Calculated properties

[r²SCAN ΔSCF] non-crystalline In–Ga–Zn oxide with [In]:[Ga]:[Zn] = 2:1:3, In atom (neighbours O at 2.09, 2.12, 2.17 and 2.19 Å; H at 1.80 Å; nearest metal In at 3.29 Å; 1.8 Å from the defect) at an O vacancy holding one H (charge -1; as H on metal; the missing O was bonded to 3 In and 1 Zn; nearest metals In at 2.0 Å, Zn at 2.4 Å, In at 2.4 Å, In at 2.5 Å and Zn at 2.9 Å) (remark: not checked against measurements; a learned potential made the glass; metals trap two of the electrons, and in HSE06 such forms are almost never as stable as charge +1; includes a lasting rearrangement of the glass; without the cell's charged background, about 0.2 eV higher per unit of positive charge): core-level In 3d binding-energy shift (relative to its element's mean in the defect-free film) = 0.40 eV
[HSE06 ΔSCF on r²SCAN geometries] amorphous In-Ga oxide (In:Ga = 1:1), In atom (with a share of the trapped electrons; neighbours O at 2.12, 2.15, 2.21 and 2.33 Å; nearest metal Ga at 2.63 Å; 1.85 Å from the defect) at an O vacancy (charge 0; the missing O was bonded to 1 In and 2 Ga; nearest metals Ga at 1.4 Å, In at 1.9 Å, Ga at 2.2 Å, In at 3.6 Å and Ga at 3.7 Å) (remark: not checked against measurements; a learned potential made the glass): core-level In 3d binding-energy shift (relative to its element's mean in the defect-free film) = -0.42 eV
[HSE06 ΔSCF on r²SCAN geometries] amorphous In-Ga-Zn oxide (In:Ga:Zn = 2:1:1), In atom (neighbours O at 2.17, 2.19, 2.20, 2.24 and 2.26 Å; H at 1.87 Å; nearest metal Ga at 3.15 Å; 1.87 Å from the defect) at an O vacancy with one H 2.2 Å away (charge -1; as H on metal; the missing O was bonded to 1 In and 2 Ga; the metals nearest to the vacant site are Ga at 1.0 Å, Ga at 1.8 Å, In at 2.7 Å, In at 3.0 Å and Zn at 3.4 Å) (remark: not checked against measurements; a learned potential made the glass; metals trap two of the electrons, and in HSE06 such forms are almost never as stable as charge +1; without the cell's charged background, about 0.2 eV higher per unit of positive charge): core-level In 3d binding-energy shift (relative to its element's mean in the defect-free film) = -0.10 eV
[r²SCAN ΔSCF] amorphous In-Ga oxide (In:Ga = 2:1), In atom (with a share of the trapped electrons; neighbours O at 2.24, 2.24, 2.27, 2.35 and 2.36 Å; nearest metal In at 2.97 Å; 2.15 Å from the defect) at an O vacancy (charge 0; the missing O was bonded to 4 In; nearest metals In at 1.6 Å, In at 2.2 Å, In at 2.2 Å, In at 2.6 Å and In at 3.6 Å) (remark: not checked against measurements; a learned potential made the glass): core-level In 3d binding-energy shift (relative to its element's mean in the defect-free film) = 0.01 eV
[LAK ΔSCF on r²SCAN geometries] amorphous indium zinc oxide with an atomic In:Zn ratio of 5:1, In atom (neighbours O at 2.12, 2.13, 2.14, 2.15, 2.18 and 2.29 Å; nearest metal Zn at 3.09 Å), pristine, quenched model 4 (remark: not checked against measurements; a learned potential made the glass): core-level In 3d binding-energy shift (relative to its element's mean in the defect-free film) = -0.45 eV
[LAK ΔSCF on r²SCAN geometries] amorphous indium gallium oxide with an atomic In:Ga ratio of 1:2, In atom (with a share of the trapped electrons; neighbours O at 2.09, 2.12, 2.14 and 2.60 Å; nearest metal Ga at 2.54 Å; 3.17 Å from the defect) at interstitial H (charge -1; as a hydroxyl; nearest metals Ga at 2.5 Å, In at 2.7 Å, Ga at 3.1 Å, In at 3.2 Å and Ga at 3.2 Å) (remark: not checked against measurements; a learned potential made the glass; the structure isn't a minimum in HSE06; metals trap two of the electrons, and in HSE06 such forms are almost never as stable as charge +1; includes a lasting rearrangement of the glass; without the cell's charged background, about 0.2 eV higher per unit of positive charge): core-level In 3d binding-energy shift (relative to its element's mean in the defect-free film) = -0.40 eV
[PBEsol ΔSCF on HSE06 geometries] amorphous Al2O3 on an amorphous InGaZnO4 substrate, added In atom (bonded to 4 O at 2.00 to 2.20 Å; 1.4 Å into the amorphous Al2O3 from the interface) at In on Al's site (charge 0; 1.4 Å into the amorphous Al2O3 from the interface) in a stack (remark: atoms' shifts narrowly missed their lab check; one small model of the interface; includes a wider rearrangement of the stack; atoms move off their sites; the band offset between the layers probably has the wrong sign): core-level In 3d binding-energy shift (relative to the mean line inside the amorphous InGaZnO4 without the defect) = 0.55 eV, initial-state part of the In 3d shift (relative to the mean line inside the amorphous InGaZnO4 without the defect) = 0.28 eV, final-state (screening) part of the In 3d shift (relative to the mean line inside the amorphous InGaZnO4 without the defect) = 0.27 eV
[r²SCAN ΔSCF] amorphous indium gallium oxide with an atomic In:Ga ratio of 3:1, In atom (with a share of the trapped electrons; neighbours O at 2.10, 2.15 and 2.24 Å; nearest metal In at 2.95 Å; 3.26 Å from the defect) at interstitial H (charge -1; as a hydroxyl; nearest metals Ga at 2.3 Å, In at 2.7 Å, In at 2.8 Å, In at 2.9 Å and In at 3.1 Å) (remark: not checked against measurements; a learned potential made the glass; metals trap two of the electrons, and in HSE06 such forms are almost never as stable as charge +1; includes a lasting rearrangement of the glass; without the cell's charged background, about 0.2 eV higher per unit of positive charge): core-level In 3d binding-energy shift (relative to its element's mean in the defect-free film) = -0.15 eV
[LAK ΔSCF on r²SCAN geometries] amorphous In-Zn oxide (In:Zn = 1:5), random atom, defect-free (remark: not checked against measurements; a learned potential made the glass): core-level In 3d binding-energy shift (relative to its element's mean in the defect-free film, mean over 12 sites) = -0.19 eV, core-level In 3d binding-energy shift (relative to its element's mean in the defect-free film, lowest of 12 sites) = -0.57 eV, core-level In 3d binding-energy shift (relative to its element's mean in the defect-free film, highest of 12 sites) = 0.34 eV, scatter (1σ) of the core-level In 3d binding-energy shift (over 12 sites) = 0.28 eV, core-level In 3d binding-energy shift (relative to its element's mean in the defect-free film, mean over the 4 sites where it's bonded to 5 O) = -0.24 eV, core-level In 3d binding-energy shift (relative to its element's mean in the defect-free film, mean over the 6 sites where it's bonded to 6 O) = -0.31 eV
[r²SCAN ΔSCF] amorphous In-Ga-Zn oxide (In:Ga:Zn = 3:1:1), In atom (neighbours O at 2.07, 2.08, 2.10, 2.13 and 2.23 Å; nearest metal Zn at 3.05 Å; 2.74 Å from the defect) at interstitial H (charge +1; as a hydroxyl; nearest metals In at 2.6 Å, Ga at 2.7 Å, In at 2.7 Å, In at 2.9 Å and In at 3.0 Å) (remark: not checked against measurements; a learned potential made the glass; without the cell's charged background, about 0.2 eV higher per unit of positive charge): core-level In 3d binding-energy shift (relative to its element's mean in the defect-free film) = 0.49 eV
[LAK ΔSCF on r²SCAN geometries] non-crystalline In–Ga–Zn oxide with [In]:[Ga]:[Zn] = 4:1:1, In atom (neighbours O at 2.10, 2.13, 2.14 and 2.15 Å; H at 1.85 Å; nearest metal In at 3.15 Å; 1.85 Å from the defect) at an O vacancy with one H 2.5 Å away (charge -1; as H on metal; the missing O was bonded to 4 In; the metals nearest to the vacant site are In at 1.9 Å, In at 2.0 Å, In at 2.0 Å, In at 2.4 Å and In at 3.7 Å) (remark: not checked against measurements; a learned potential made the glass; the structure isn't a minimum in HSE06; it may ionize in a larger cell; metals trap two of the electrons, and in HSE06 such forms are almost never as stable as charge +1; includes a lasting rearrangement of the glass; without the cell's charged background, about 0.2 eV higher per unit of positive charge): core-level In 3d binding-energy shift (relative to its element's mean in the defect-free film) = 0.00 eV
[LAK ΔSCF on r²SCAN geometries] amorphous indium zinc oxide with an atomic In:Zn ratio of 1:3, In atom (with a share of the trapped electrons; neighbours O at 2.11, 2.21, 2.30 and 2.38 Å; nearest metal Zn at 2.86 Å; 1.42 Å from the defect) at an O vacancy with one H 4.1 Å away (charge -1; as H on metal; the missing O was bonded to 1 In and 3 Zn; the metals nearest to the vacant site are In at 1.4 Å, Zn at 1.8 Å, Zn at 2.1 Å, Zn at 2.7 Å and Zn at 3.3 Å) (remark: not checked against measurements; a learned potential made the glass; it may ionize in a larger cell; metals trap two of the electrons, and in HSE06 such forms are almost never as stable as charge +1; without the cell's charged background, about 0.2 eV higher per unit of positive charge): core-level In 3d binding-energy shift (relative to its element's mean in the defect-free film) = -0.57 eV
[LAK ΔSCF on r²SCAN geometries] non-crystalline In–Ga–Zn oxide with [In]:[Ga]:[Zn] = 1:3:6, In atom (neighbours O at 2.08, 2.10, 2.14, 2.27 and 2.36 Å; nearest metal Zn at 3.00 Å), pristine, quenched model 6 (remark: not checked against measurements; a learned potential made the glass): core-level In 3d binding-energy shift (relative to its element's mean in the defect-free film) = 0.41 eV
[r²SCAN ΔSCF] silicon, In at a substitutional site next to the Ni interstitial, charge -1, atom: In with 4 Si at 2.53 Å and 1 Ni at 3.07 Å, part of the defect (remark: such values missed their lab check, which had only other elements; one k-point can split like atoms by about 0.3 eV): core-level In 3d binding-energy shift (relative to In on Si's site at charge -1) = 0.07 eV, initial-state part of the In 3d shift (relative to In on Si's site at charge -1) = 0.09 eV, final-state (screening) part of the In 3d shift (relative to In on Si's site at charge -1) = -0.02 eV
[r²SCAN ΔSCF] amorphous In2O3, In atom (with a share of the trapped electrons; neighbours O at 2.14, 2.17 and 2.18 Å; H at 2.08 Å; nearest metal In at 2.85 Å; 1.69 Å from the defect) at an O vacancy holding one H (charge -1; as H on metal; the missing O was bonded to 3 In; nearest metals In at 1.7 Å, In at 1.9 Å, In at 2.2 Å, In at 3.3 Å and In at 3.7 Å) (remark: not checked against measurements; a learned potential made the glass; the structure isn't a minimum in HSE06; it may ionize in a larger cell; metals trap two of the electrons, and in HSE06 such forms are almost never as stable as charge +1; without the cell's charged background, about 0.2 eV higher per unit of positive charge): core-level In 3d binding-energy shift (relative to its element's mean in the defect-free film) = -0.21 eV
[LAK ΔSCF on r²SCAN geometries] amorphous indium zinc oxide with an atomic In:Zn ratio of 2:1, In atom (neighbours O at 2.17, 2.18, 2.20, 2.24 and 2.27 Å; H at 1.84 Å; nearest metal In at 3.22 Å; 1.84 Å from the defect) at interstitial H (charge -1; as H on metal; nearest metals In at 1.8 Å, In at 2.0 Å, Zn at 2.9 Å, Zn at 3.1 Å and In at 3.4 Å) (remark: not checked against measurements; a learned potential made the glass; usually not the lowest form at this charge; without the cell's charged background, about 0.2 eV higher per unit of positive charge): core-level In 3d binding-energy shift (relative to its element's mean in the defect-free film) = -0.30 eV
[r²SCAN ΔSCF] amorphous In-Ga-Zn oxide (In:Ga:Zn = 5:1:6), In atom (neighbours O at 2.03, 2.12, 2.12, 2.25, 2.35 and 2.52 Å; nearest metal In at 3.09 Å), defect-free, quenched sample 7 (remark: not checked against measurements; a learned potential made the glass): core-level In 3d binding-energy shift (relative to its element's mean in the defect-free film) = 0.14 eV
[HSE06 ΔSCF on r²SCAN geometries] non-crystalline In–Ga–Zn oxide with [In]:[Ga]:[Zn] = 2:1:2, In atom (neighbours O at 2.03, 2.07, 2.08 and 2.11 Å; nearest metal Ga at 3.32 Å; 2.54 Å from the defect) at interstitial H (charge +1; as a hydroxyl; nearest metals In at 2.5 Å, In at 2.5 Å, In at 2.7 Å, Zn at 3.0 Å and In at 3.3 Å) (remark: not checked against measurements; a learned potential made the glass; without the cell's charged background, about 0.2 eV higher per unit of positive charge): core-level In 3d binding-energy shift (relative to its element's mean in the defect-free film) = 0.66 eV
[PBEsol ΔSCF on HSE06 geometries] amorphous InGaZnO4 capped with amorphous SiO2 (model no. 2), In atom (bonded to 5 O at 1.99 to 2.39 Å; 4.2 Å from the defect's centre; 1.2 Å into the amorphous InGaZnO4 from the interface) at N on O's site with added H (charge +6; 0.2 Å into the amorphous InGaZnO4 from the interface) in a stack (remark: atoms' shifts narrowly missed their lab check; one small model of the interface; includes a wider rearrangement of the stack; an unsure alignment; a final state kept from drawing electrons into an empty level): core-level In 3d binding-energy shift (relative to the mean line inside the amorphous InGaZnO4 without the defect) = 1.26 eV, initial-state part of the In 3d shift (relative to the mean line inside the amorphous InGaZnO4 without the defect) = 1.19 eV, final-state (screening) part of the In 3d shift (relative to the mean line inside the amorphous InGaZnO4 without the defect) = 0.07 eV
[LAK ΔSCF on r²SCAN geometries] amorphous indium gallium oxide with an atomic In:Ga ratio of 1:5, In atom (neighbours O at 2.02, 2.08, 2.18 and 2.49 Å; H at 1.78 Å; nearest metal In at 3.12 Å; 1.78 Å from the defect) at interstitial H (charge -1; as H on metal; nearest metals In at 1.8 Å, In at 2.0 Å, Ga at 2.8 Å, Ga at 2.8 Å and In at 3.2 Å) (remark: not checked against measurements; a learned potential made the glass; usually not the lowest form at this charge; includes a lasting rearrangement of the glass; without the cell's charged background, about 0.2 eV higher per unit of positive charge): core-level In 3d binding-energy shift (relative to its element's mean in the defect-free film) = 0.01 eV
[LAK ΔSCF on r²SCAN geometries] amorphous In-Ga-Zn oxide (In:Ga:Zn = 4:2:3), In atom (with a share of the trapped electrons; neighbours O at 2.11, 2.12, 2.17 and 2.20 Å; nearest metal Zn at 2.60 Å; 2.17 Å from the defect) at an O vacancy with one H 3.7 Å away (charge -1; as H on metal; the missing O was bonded to 1 In, 1 Ga and 2 Zn; the metals nearest to the vacant site are Zn at 1.6 Å, In at 2.0 Å, In at 2.2 Å, Zn at 2.3 Å and Ga at 3.0 Å) (remark: not checked against measurements; a learned potential made the glass; it may ionize in a larger cell; metals trap two of the electrons, and in HSE06 such forms are almost never as stable as charge +1; without the cell's charged background, about 0.2 eV higher per unit of positive charge): core-level In 3d binding-energy shift (relative to its element's mean in the defect-free film) = -0.10 eV
[r²SCAN ΔSCF on HSE06 geometries] amorphous HfO2 on an amorphous InGaZn4O7 substrate, In atom (bonded to 5 O at 2.07 to 2.25 Å; 3.3 Å from the defect's centre; 0.6 Å into the amorphous InGaZn4O7 from the interface) at an O vacancy (charge 0; 2.0 Å into the amorphous InGaZn4O7 from the interface) in a stack (remark: atoms' shifts narrowly missed their lab check; one small model of the interface; includes a wider rearrangement of the stack; atoms move off their sites): core-level In 3d binding-energy shift (relative to the same atom without the defect) = 0.32 eV